Computed values

Compound  Symmetry  Case  Theory  Remark  Result
Y5Pt2Ag  Fmmm  Ir substituting for Pt, 1 in 8  HSE06  -  N(E) within ~0.4 eV of E<sub>F</sub> 0.804 states/eV per atom
triclinic Ga<sub>3</sub>BAs<sub>4</sub>  P1  Te substituting for B, 1/4 substitution  GGA-PBEsol  -  net magnetic moment of the simulation cell (spin only) 0.994 μB; highest spin magnetic moment among all atomic sites 0.182 μB
triclinic LaMnAl<sub>11</sub>  P-1  Hg substituting for Al (next to 10 Al), 1/22 substitution  GGA-PBEsol  -  energy of substitution 0.3 eV
Ti<sub>5</sub>Ru<sub>6</sub>As  -  (001) film, ca. 13 Å thick, in the ordered crystal's own setting, outermost Ti sites occupied by V  GGA-PBEsol  -  vacuum work function 4.9 eV
rhombohedral MgCd<sub>6</sub>Se<sub>3</sub>Te<sub>4</sub>  R3m  Bi substituting for Cd (site 5 of 6), 1/18 substitution  GGA-PBEsol  -  calculated largest gap near E<sub>F</sub> 0.498 eV; calculated electronic gap between occupied and empty levels 0.000 eV
monoclinic Ni<sub>7</sub>In<sub>3</sub>  C2/m  (100) face, film 13.0 angstroms in thickness  OFR2  -  calculated energy gap 0.0 eV
trigonal W<sub>2</sub>MoAl<sub>3</sub>N<sub>6</sub>  P3m1  In substituting for Mo, 1/4 substitution  HSE06  doubtful: it includes the strain energy of another functional's geometry  energy of substitution 2.7 eV
Sr2Ga3Al5  C222  -  HSEsol  -  N(E) within ~0.4 eV of E<sub>F</sub> 0.210 states/eV per atom
hexagonal CaMg<sub>6</sub>Zn<sub>6</sub>  P6/mmm  (10-11) face, film 4.2 angstroms in thickness  GGA-PBEsol  -  N(E) within ~0.2 eV of E<sub>F</sub> 0.546 states/eV per atom
tetragonal CaLa<sub>4</sub>Zn<sub>5</sub>  P4/mmm  (101) face, film 10.8 angstroms in thickness  GGA-PBEsol  -  surface energy per unit area 1.1 J m-2
rhombohedral Co<sub>5</sub>Te<sub>6</sub>  R-3  -  GGA-PBEsol  -  N(E) within ~0.4 eV of E<sub>F</sub> 0.782 states/eV per atom
monoclinic Na<sub>2</sub>AcBiSe<sub>4</sub>  P2/m  -  DD-RSH-CAM  -  calculated largest gap near E<sub>F</sub> 2.253 eV; calculated electronic gap between occupied and empty levels 2.253 eV
monoclinic In<sub>4</sub>Ag<sub>7</sub>AuBi<sub>2</sub>Sb<sub>2</sub>  Cm  -  optB88-vdW  doubtful: it includes the strain energy of another functional's geometry  formation energy referenced to the Amm2 phases of In<sub>2</sub>Au<sub>4</sub>BiSb and In<sub>2</sub>Ag<sub>4</sub>BiSb 0.299 meV atom⁻¹
cubic Mg<sub>4</sub>HfSnO<sub>8</sub>  F-43m  Sb substituting for Sn, 1/4 substitution  HSE06  doubtful: it includes the strain energy of another functional's geometry  energy of substitution 1.8 eV
TaTiNi10  C2/m  -  HSE06  -  heat of formation -0.1 eV/atom
tetragonal Ni<sub>2</sub>AuIn  I-4m2  (100) face, film 5.7 angstroms in thickness  LDA  doubtful  N(E) within ~0.2 eV of E<sub>F</sub> 1.088 states/eV per atom